First-principles data

crystal; space group; system; functional; remark; result
In4Al3As6Sb; Cm; zinc-for-indium substitution (site 1 of 4), site fraction 1/12; optB88-vdW; doubtful: it includes the strain energy of another functional's geometry; substitution energy 0.39 eV
Zr2N2Te; P-3m1; neutral N vacancy, 30-atom cell, from the pure elements; PET-MAD-S 1.6 (machine-learned potential); -; E_form 3.51 eV
CuIn4; C2/m; neutral N interstitial, 30-atom cell, In-rich; r2SCAN+rVV10; doubtful: it includes the strain energy of another functional's geometry; E_form 0.89 eV
ScFe12; Immm; -; r²SCAN; -; "unit cell dimension a 4.754 Å; b 8.366 Å; length of lattice vector c 8.366 Å"
ZrTi6Ge4; R-3m; -; HSE06; -; average DOS within approximately ±0.4 eV of the Fermi level 0.668 states/eV per atom
CaSc4Pd5; -; film, in (110) orientation,, film thickness ~9 Å, plane indexed on the ordered lattice; HSE06; -; work function φ 3.40 eV
ZrPtSe2Te2; Cm; -; HSEsol; -; computed energy gap 0.00 eV
RaAg2SnS4; I222; neutral tin-on-sulfur antisite, 32-atom supercell, referenced to the pure elements; r2SCAN+rVV10; -; E_form 3.37 eV